{"formula": "monoclinic Pb2Se11", "sg": "P21", "xc": "DFT-HSE06", "Fröhlich scattering rate for electrons or holes, whichever is lower [per ps]": 51.0}